tantalum tungsten sulfide (TaWS4) [R3m, No. 160], P at the S position (PS) (site 4 of 4), 1 out of 16; HSE06+D3(BJ); average DOS within approximately ±0.4 eV of the Fermi level 0.265 states/eV per atom
Hf2TiCN2 [P-3m1, No. 164], Nb at the Hf position (NbHf), 1 out of 8; DFT (r2SCAN); average DOS within approximately ±0.4 eV of the Fermi level 0.338 states/eV per atom
titanium tantalum tungsten nitride (Ti2TaW3N6) [Pmm2, No. 25], neutral Ta antisite on the W site (TaW) (site 2 of 2), 24 atoms/cell; hybrid DFT (HSE06); average DOS within approximately ±0.4 eV of the Fermi level 0.086 states/eV per atom
TaWSSe3 [P-3m1]; HSE06+D3(BJ); average DOS within approximately ±0.4 eV of the Fermi level 0.278 states/eV per atom
Pd-Ag-Al compound Pd3Ag2Al [C2/m, No. 12]; hybrid DFT (HSE06); average DOS within approximately ±0.4 eV of the Fermi level 0.213 states/eV per atom
La-Pd-Al compound LaPd4Al [Cmmm, No. 65], Ba at the La position (BaLa), 1 out of 6; DFT (r2SCAN); average DOS within approximately ±0.4 eV of the Fermi level 0.321 states/eV per atom
LaW17C18 [R3m]; rSCAN; average DOS within approximately ±0.4 eV of the Fermi level 0.285 states/eV per atom
W2Mo4C5Si [P3m1, No. 156], Ga at the Si position (GaSi), 1 out of 4; DFT (PBEsol); average DOS within approximately ±0.4 eV of the Fermi level 0.365 states/eV per atom
La8SiSb5Bi2 [I-42d, No. 122], distant pair; r²SCAN+rVV10; average DOS within approximately ±0.4 eV of the Fermi level 0.465 states/eV per atom
tantalum disilicide [P3212, No. 153], W at the Si position (WSi), 1 out of 18; OFR2; average DOS within approximately ±0.4 eV of the Fermi level 0.336 states/eV per atom
Hf2TiSe4Te2 [C2/m], Y substituting for Hf, 1 in 6; rev-vdW-DF2; average DOS within approximately ±0.4 eV of the Fermi level 0.287 states/eV per atom
Sr2PtCu3As4 [P-4m2], Pb substituting for As (site 2 of 3), 25% Pb; rSCAN; average DOS within approximately ±0.4 eV of the Fermi level 0.333 states/eV per atom
iridium indium selenide (Ir4InSe8) [I-4m2, No. 119], Pt at the Ir position (PtIr), 1 out of 8; r²SCAN+SOC; average DOS within approximately ±0.4 eV of the Fermi level 0.374 states/eV per atom
Y-Cu-Ga compound YCu4Ga8 [C2/m, No. 12], neutral C at an interstitial site (C_i), 26 atoms/cell; DFT (r2SCAN); average DOS within approximately ±0.4 eV of the Fermi level 0.253 states/eV per atom
Mg4La2RhAg [Amm2], neutral La vacancy (17-fold site), 32-atom cell; HISS; average DOS within approximately ±0.4 eV of the Fermi level 0.523 states/eV per atom
Ca3AuIn3SiGe [P-6, No. 174]; MS2; average DOS within approximately ±0.4 eV of the Fermi level 0.226 states/eV per atom
Ir-Au-Zn compound Ir2AuZn3 [Cmmm, No. 65], neutral Au antisite on the Ir site (AuIr), 24 atoms/cell; DFT (PBEsol); average DOS within approximately ±0.4 eV of the Fermi level 0.277 states/eV per atom
Ba-Au-In compound BaAu4In6 [P-6m2, No. 187], Ag at the In position (AgIn) (11-fold site), 1 out of 18; DFT (r2SCAN); average DOS within approximately ±0.4 eV of the Fermi level 0.343 states/eV per atom
Eu-Hg compound EuHg [Pm-3m, No. 221]; DFT (PBEsol); average DOS within approximately ±0.4 eV of the Fermi level 2.997 states/eV per atom; DOS spin polarization near E_F 80.60 %; max. atomic spin moment m_s 6.845 μB
Mg-Y-Pd compound Mg3YPd4 [P4/mmm, No. 123], neutral missing Pd atom (VPd), 32 atoms/cell; hybrid DFT (HSE06); average DOS within approximately ±0.4 eV of the Fermi level 0.316 states/eV per atom
Co-Ni-Cu compound CoNiCu2 [P-6m2, No. 187]; DFT (PBEsol); average DOS within approximately ±0.4 eV of the Fermi level 1.015 states/eV per atom; DOS spin polarization near E_F -48.52 %; max. atomic spin moment m_s 1.589 μB
Sr-Ag-Al compound SrAgAl6 [P4/mmm, No. 123]; hybrid DFT (HSE06); average DOS within approximately ±0.4 eV of the Fermi level 0.231 states/eV per atom
Mg-La-Y-Al compound MgLaYAl [F-43m, No. 216], Ba at the La position (BaLa), 1 out of 8; DFT (r2SCAN); average DOS within approximately ±0.4 eV of the Fermi level 0.619 states/eV per atom
Mn5Si3-type Zr5Si3 [P63/mcm, No. 193], Nb at the Zr position (NbZr) (8-fold site), 1 out of 20; hybrid DFT (HSE06); average DOS within approximately ±0.4 eV of the Fermi level 0.378 states/eV per atom